Computed values

hydroxylated HfO2 (monoclinic) (-111), 2.3 terminal + 2.3 bridging OH/nm^2, reaction OH* + CF3COOH → O2CCF3* + H2O (surface group's replacement), surface cell area 1.31 nm²; r2SCAN+rVV10 (remark: not checked against measurements; a more strongly bound state lies off this path); energy of adsorption before reaction, with negative values for bound states -0.97 eV
the reaction cyclo[CCH2CHCHCHCHCHCH]* → cyclo[CCH2CCHCHCHCHCH]* + H* on Si-terminated PtSi(011) (axes b < a < c); RPBE//rev-vdW-DF2 (remark: not checked against measurements); reaction energy with each species adsorbed separately 0.27 eV
Cu (space group Fm-3m, No. 225), Ir replacing Cu at the peak of the γ-surface path for a 1/2[1-10] displacement on (110); DFT (r2SCAN); QTAIM charge of Ir in the site adjacent to the fault plane -0.63 e; nearest-neighbor distance of Ir on the site nearest the fault plane 2.407 Å; Q_Bader(Ir), far from the fault -0.68 e; shortest bond length of Ir in the bulk-like region away from the fault 2.56 Å; relaxation volume at a bulk-like site far from the fault plane 3.7 Å^3
F on O's site in a stack of amorphous HfO2 and amorphous SiO2 between TiN(001) electrodes with 1.7 more O per nm², 2.1 Å from the electrode surface plane at interface 2 (a-SiO2), coordinated by 1 Si + 1 Ti, 8.6×10¹³ cm⁻²; hybrid DFT (HSE06) (remark: one site in one model; only its sign was checked against measurements); ΔSBH for electrons (positive = increase in effective work function) -0.28 eV
gaseous Nb(NtBu)(OH), name: (tert-butylimido)(hydroxo)niobium; PBE0-D3(BJ)//ωB97X-D3(BJ) (remark: the singlet is spin-contaminated, so the true gap may differ much; a ground state's spin is unsure); ΔE_elec(singlet − triplet) 0.16 eV
adsorbed GeH4 on clean RuAl(110), coverage 1.00 per nm², reacted: split into GeH2 (on Ru) and 2 × H (on Ru), 2 Ge-H bonds opened; rev-vdW-DF2 (remark: the same calculation in r2SCAN+rVV10 missed its lab check); reactive adsorption energy relative to the gas-phase molecule (negative = exothermic) -2.95 eV
reaction Mo(N(CH3)2)3(NH3)* → Mo(N(CH3)2)3* + NH3* on Mo/N-terminated β-Mo2N(001); RPBE//rev-vdW-DF2; activation energy from the adsorbed reactant 0.27 eV
an isolated pair of neutral Hf atoms, lowest electronic state found; scalar-relativistic r2SCAN; ε_HOMO(R = 1.5 Å) -3.41 eV; ε_HOMO(R = 1.6 Å) -3.04 eV; ε_HOMO(R = 1.8 Å) -3.27 eV; ε_HOMO(R = 2 Å) -3.36 eV; ε_HOMO(R = 2.2 Å) -3.69 eV
amorphous-Al2O3/bixbyite-In2O3(001) stack, mean line of the regular O atoms inside the amorphous Al2O3 in a stack; r2SCAN ΔSCF on HSE06 geometries (remark: one small model of the interface; includes this model's interface dipole); core-level O 1s binding energy (from the valence band maximum of bixbyite In2O3, calibrated to one measured line) 528.95 eV
gaseous Ti(C15H28N3)(NMe2)3 (C15H28N3 has SMILES CN(C)C(=NC1CCCCC1)[N-]C1CCCCC1), from the crystal with space group P21/c, 4 formula units per primitive cell; rev-vdW-DF2; permanent electric dipole moment (μ) 2.99 D; harmonic frequency of the softest vibrational mode 21 cm^-1; average Ti–N bond length 2.029 Å
aqueous conversion of [SiF(OH)3] (tetrahedral, singlet) to [SiF(OH)3(H2O)] (trigonal bipyramidal, singlet), any H2O consumed or released counted as liquid water; ωB97M-V/SMD//B3LYP-D4 with 12 explicit outer waters and a learned potential's vibrations (remark: not checked against measurements; unsure by about 10 kJ/mol); standard ΔG at 25 °C 19.0 kJ mol⁻¹
Pca21-phase HfO2 doped with 12.5% La and 6.25% Ce (cation-site basis) and containing 3.12% compensating O vacancies (O-site basis), zero stress, one Hf26La4Ce2O62 special quasirandom structure (SQS); DFT (r2SCAN) (remark: not checked against measurements; the polar phase is strongly distorted); unit-cell edge length a 5.286 Å; unit-cell edge b 5.163 Å; c 5.169 Å
hydroxylated anatase TiO2 (001) facet with 4.7 singly coordinated OH groups per nm², Cl atom (in Cl2HOTi; bonded to Ti; one of 2 alike) of the adsorbed product of the step O-TiCl3* + H2O → O-TiCl2(OH)* + HCl (earlier: TiCl4 binds at O-H and loses Cl as HCl), at a coverage of 0.78/nm²; r2SCAN+rVV10 (remark: the real surface's full reconstruction is left out; the product may have lower forms); r(Cl-Ti) 2.21 Å; height relative to the topmost heavy atom of the surface before adsorption 2.0 Å
PF3 adlayer on the Si-terminated NiSi2(111) surface, 1.15 nm² surface supercell; r2SCAN+rVV10//rev-vdW-DF2 (remark: not checked against measurements; at best metastable in rev-vdW-DF2); average chemisorption or physisorption energy per adsorbate at 0.9 per nm², negative if bound -0.24 eV
near-interfacial V_O in an amorphous Al2O3/In3GaZn2O8 bilayer, both layers amorphous, within a-Al2O3, 0.4 Å beyond interface 1, first shell of 3 Al; TASK (remark: one site in one model; not converged with the cell's size; a lower structure may be missing; the same calculation in HSE06 missed its lab check); defect effective U parameter centered on charge state +1 -2.46 eV
pseudomorphic Ta on monolayer MoS2; rev-vdW-DF2 (remark: the same calculation in r2SCAN+rVV10 missed its lab check on wetting); energy per atom to add ML 1, referenced to strain-free bulk metal (negative if wetting) 1.90 eV; ΔE_f (ML 2) per atom vs. unstrained bulk metal -0.08 eV; ΔE_f (ML 3) per atom vs. unstrained bulk metal 0.14 eV; excess surface energy of the monolayer-covered substrate over the bare substrate, bulk-metal reference 3.49 J/m²; binding energy per atom of the first monolayer relative to free atoms (positive = bound) 6.36 eV
reaction of [MoO2(OH)2(H2O)] with C3H4O4 in water to give [MoO2(C3H3O4)(OH)(H2O)] and H2O, ligand, in any protonation state: malonate; ωB97M-V/SMD//B3LYP-D4 with 12 explicit outer waters (remark: not checked against measurements, and ωB97M-V/SMD's mean absolute error on binding constants is 1.8 log units); decimal logarithm of the equilibrium constant K at 25 °C 3.1; standard Gibbs free energy of reaction at 25 °C -17.5 kJ mol⁻¹
am-Ga2O3, O atom (neighbours Ga at 1.81 Å (which has 4 O), Ga at 1.81 Å (4 O); 2.89 Å from the defect) at an O vacancy (charge 0; the missing O was bonded to 3 Ga; nearest metals Ga at 1.4 Å, Ga at 1.5 Å, Ga at 2.3 Å, Ga at 3.2 Å and Ga at 3.6 Å); r2SCAN with a full core hole (remark: such values missed their lab check; a learned potential made the glass); O K-edge absorption onset shift relative to the same atom without the defect -1.04 eV; E_centroid(with defect) − E_centroid(without defect) for the same atom's O K-edge absorption -0.51 eV
AlN(0001), with NH2 on three in four of the top Al atoms and NH3 on the rest, acetylacetone (enol) adsorbed, 1.00 nm² cell; ωB97M-V//r2SCAN+rVV10 (remark: not checked against measurements; the polar slab has an unscreened field); E_ads of the molecule (negative = bound) -0.68 eV
an isolated pair of neutral Sc and Re atoms, lowest electronic state found, spin-unrestricted; scalar-relativistic r2SCAN; twice the total spin projection (2S_z) at 1.3 Å 0.00; twice the total spin projection (2S_z) at 1.4 Å 0.00; twice the total spin projection (2S_z) at 1.5 Å 0.00; twice the total spin projection (2S_z) at 1.6 Å 2; twice the total spin projection (2S_z) at 1.8 Å 2
amorphous indium gallium zinc oxide with an atomic ratio of In:Ga:Zn = 5:1:3, In atom (neighbours O at 2.05, 2.13, 2.13, 2.14 and 2.33 Å; nearest metal Zn at 2.89 Å; 2.25 Å from the defect) at an O vacancy (charge +1; the missing O was bonded to 3 In and 1 Zn; nearest metals Zn at 1.9 Å, In at 2.1 Å, In at 2.2 Å, In at 2.8 Å and Zn at 3.0 Å); DFT (r2SCAN) (remark: a learned potential made the glass; it may ionize in a larger cell; this form is never the stable one in HSE06); s contribution to the local spin moment in the PAW sphere 0.005 electrons; p spin population ρ_p inside the atom's PAW sphere 0.002 electrons; d-projected spin population within the atomic PAW sphere 0.002 electrons
Cp adsorbed on Ru(10-11); r2SCAN+rVV10//rev-vdW-DF2 (remark: the same calculation in rev-vdW-DF2 missed its lab check); formation energy with CH4(g) and H2(g) as reference states 3.70 eV
amorphous indium gallium zinc oxide with an atomic ratio of In:Ga:Zn = 2:2:1, Ga atom (neighbours O at 1.86, 1.87, 1.89 and 1.91 Å; nearest metal Ga at 2.85 Å; 2.8 Å from the defect) at interstitial H (charge +1; as a hydroxyl; nearest metals Ga at 2.4 Å, Zn at 2.5 Å, Ga at 2.5 Å, Ga at 2.8 Å and In at 2.9 Å); DFT (r2SCAN) (remark: such values missed their lab check; a learned potential made the glass; includes a lasting rearrangement of the glass); NQCC C_Q for Ga-71 25.8 MHz; quadrupolar asymmetry 0.60
zinc-blende GeSi (space group F-43m), Ca on Si's site, with the pure elements as reservoirs; r2SCAN with HSE06 band edges (remark: not converged with the cell's size; not checked against measurements); formation energy for E_F in the middle of the band gap 2.25 eV; most stable charge state with the Fermi level at midgap -1 e